Calculated properties

formula; symmetry; case; functional; remark; result
Ti6ZnBi; Pm-3; -; HSE03; -; DOS within ~0.4 eV of E_F 1.141 states/eV per atom
Y4SiGeS2; I-4m2; (100) surface, 5.6 Å film; MACE-MPA-0 (machine-learned potential); -; γ_surf 0.8 J/m²
tetragonal Zr3RuFe2; #123; neutral missing Zr atom (V_Zr) (8-fold site), 24-atom simulation cell; PBEsol+DMFT; -; "long-time d-shell moment in the paramagnet (maximum over sites) 0.335 μB; maximum instantaneous local moment of a d shell 1.736 μB"
tetragonal Sr3BeN2O; #123; (110) facet, 10.6 Å thick film; BEEF-vdW; -; calculated direct band gap 0.808 eV
LaY3In2; Pmc21; (110) surface, 4.7 Å film; MACE-MPA-0 (machine-learned potential); doubtful; γ_surf 1.0 J/m²
Heusler ScPd2In; Fm-3m; (110) surface, 6.9 Å film; vdW-DF3-opt1; -; work function 4.3 eV
MgNi2O4; Cmcm; neutral F interstitial, 42-atom cell; r²SCAN; doubtful: the average over energy may be far from the value at the Fermi level itself, and can even change the other way; electron spin polarization in an energy window around E_F 90.94 %
trigonal TiPt3Te8; #164; neutral missing Te atom (V_Te) (site 1 of 4), 36-atom cell, μ_i = μ_i(pure element); optB88-vdW; doubtful: it includes the strain energy of another functional's geometry; ΔE_f 1.7 eV
FePtCu2; P4mm; (110) surface, 5.7 Å film; GGA-PBEsol; -; work function 5.0 eV
orthorhombic La2GaTe; #63; -; GGA-PBEsol; -; volume 30 Å^3/atom
monoclinic TiSnS4; #14; (010) facet, 9.2 Å thick film; DFT-LDA; -; electron affinity 5.2 eV
orthorhombic Rb2GeClBr3; #71; (100) facet, 12.9 Å thick film; DFT-LDA; doubtful: it includes the strain energy of another functional's geometry; γ_surf 0.2 J/m²
monoclinic Ba2AlSiP; #11; (010) facet, 17.3 Å thick film; HSE; -; "mean NN distance 2.658 angstrom; height difference between the highest and lowest nuclei in the film 15.26 angstrom; separation of the closest pair of atoms 2.276 angstrom"
AlB3P4; R3m; S substituting for P (site 3 of 4), 1 in 16; DFT-LDA; doubtful: it includes the strain energy of another functional's geometry; ΔE_sub -0.9 eV
monoclinic AuO; #15; (001) facet, 5.1 Å thick film; DFT-LDA; -; calculated band-gap energy 0.2 eV
tetragonal GeTe; #83; -; HSE; -; calculated energy of the lowest unoccupied state relative to the highest occupied state 0.000 eV